Within ωB97M-V//r²SCAN+rVV10, ZrCp(NMe2)3 adsorbed on Si(100)-(2×1), with one OH and one H on each dimer, and every OH on the same side of the row (coverage 0.85 per nm², reacted: ZrC11H24N3 (with H from the surface, on O)) (remark: not checked against measurements; other products may be lower) is found to have a reactive adsorption energy from the gas (negative if exothermic) of -2.68 eV.
Within PBE0-D3(BJ) on r²SCAN+rVV10 geometries, the reaction Si-H + H2O → Si-OH + H2 of one molecule with one Si-H bond in hydrogenated amorphous Si network (H12Si108) in which 10% of the atoms are H (at one 1.5 Å bond picked for a low product, with the attacked Si bonded to 1 H and 3 Si, and the leaving H to 1 Si) (remark: barely checked against measurements; a learned potential made the glass; some cells of the glass have a lower form; probably about 0.2 eV too low, to judge by coupled cluster on molecules) is found to have a transition-state energy (relative to the free gas and the empty glass) of 1.32 eV.
oxygen vacancy in TiN(001)/monoclinic HfO2(010)/TiN(001) capacitor stack with 3.7 nm⁻² of additional oxygen (distance to the outermost electrode plane 9.6 Å, interface 2, in HfO2 (monoclinic), coordination 4 Hf, sheet density 9.4×10¹³ cm⁻²) was studied in HSE06 (remark: one site in one model; includes a wider rearrangement of the stack; not checked against measurements), where its formation energy at the electrode's Fermi level (against O2 molecules) equals 6.46 eV, its scavenging energy to move this site's O into the electrode (negative if favourable) (on an inner site of the electrode's N, which is pushed towards the interface or into it) equals 7.49 eV, its scavenging energy to move this site's O into the electrode (negative if favourable) (in a vacancy of N that the electrode already has) equals 2.66 eV and its energy to move this site's O to the nearer interface (negative if favourable) equals 4.22 eV.
an O vacancy near the interface of amorphous Al2O3 on amorphous InGa3Zn2O8 (2.4 Å into the amorphous InGa3Zn2O8 from interface 1, at a site bonded to 2 Ga + 2 Zn) was studied in HSE06 (remark: one site in one model; shallow levels aren't counted; includes a wider rearrangement of the stack; a lower structure may be missing), where its stable charge with the Fermi level at the VBM of amorphous InGa3Zn2O8 equals 2 e and its stable charge with the Fermi level at the CBM of amorphous InGa3Zn2O8 equals 0.00 e.
Within r²SCAN, an O atom (bonded to 1 In and 2 Ga; 2.72 Å from the defect) at an O vacancy holding one H (charge +1; as H on metal; the missing O was bonded to 2 Ga and 1 Zn; nearest metals Ga at 1.7 Å, Zn at 1.8 Å, Ga at 2.8 Å, Zn at 3.4 Å and Ga at 3.7 Å) in InGaZnO4 in a low-density amorphous state at 5.24 g/cm³ (remark: such values missed their lab check; a learned potential made the glass; the structure isn't a minimum in HSE06; includes a lasting rearrangement of the glass) is found to have a quadrupole coupling C_Q of ¹⁷O of 6.16 MHz and a field-gradient asymmetry η of 0.49.
A Mg–Sn defect pair (Mg(Si)–Sn(Si)) in alpha-quartz SiO2 in P3221, trigonal (total spin moment of 1 μB in the +1 charge state and 0 μB in the 0 charge state) was studied in DD-r²SCAN (remark: it has rearranged away from the named sites; the same atoms are lower as another defect; such values missed their lab check), where its relaxation energy (charge +1, from the geometry of charge 0) equals 2.04 eV, its Huang Rhys factor (charge +1, from the geometry of charge 0) equals 63, its effective phonon energy (charge +1, along the +1/0 configuration coordinate) equals 29 meV, its relaxation energy (charge 0, from the geometry of charge +1) equals 2.09 eV, its Huang Rhys factor (charge 0, from the geometry of charge +1) equals 51 and its effective phonon energy (charge 0, along the +1/0 configuration coordinate) equals 36 meV.
Interstitial Zn in ZrO2 in Pca21 was studied in DD-RSH-CAM (remark: a lower state may be missing; this method missed its lab check), where its transition level above valence band (+2/0) equals 5.12 eV and its transition level below conduction band (+2/0) equals 1.35 eV.
the gas-phase dissociation n-C6H14 → nBu + C2H5 (parent molecule: hexane) was studied in B2GP-PLYP-D3(BJ)//ωB97X-D3(BJ) (remark: not checked against measurements), where its bond dissociation energy at 0 K equals 3.62 eV.
gaseous ZrH⁺ (triplet, cation of: zirconium monohydride) was studied in ωB97X-D3(BJ), where its Hirshfeld charge on the Zr atom equals 1.15 e, its Hirshfeld charge on the H atom equals -0.15 e, its Hirshfeld spin population on the Zr atom equals 1.98 and its Hirshfeld spin population on the H atom equals 0.02.
Within PBEsol, Zn at the Σ11 (113)[1-10] symmetric tilt grain boundary of fcc Ir (0.86 nm² per solute atom) (remark: only its sign in r2SCAN was checked against measurements) is found to have a Rice-Wang change in the work of separation per solute atom (negative if embrittling) (solute left where the cleavage finds it) of -0.87 eV.
the reactant complex of the gas-phase ligand exchange Si(CH3)3(N(CH3)2) + Al(CH3)3 → Si(CH3)4 + Al(N(CH3)2)(CH3)2 (singlet state) was studied in ωB97M-V//ωB97X-D3(BJ) (remark: not checked against measurements), where its enthalpy at 298 K relative to the separated reactants equals -102.3 kJ/mol.
β-Ga2O3 (space group C2/m) doped with 9.5×10²⁰ cm⁻³ H substituting for 1.67% of the O (ordered array of neutral impurities, 3 nearest-neighbor Ga of which 1 tetrahedral, pure host's r2SCAN lattice, local symmetry Cs, spin-orbit coupling neglected) was studied in HSE06 on r²SCAN geometries (remark: not checked against measurements; another form is close in energy, and other methods may prefer it), where its Fermi level above the conduction band edge (undoped host with as many electrons in jellium) equals 1.071 eV.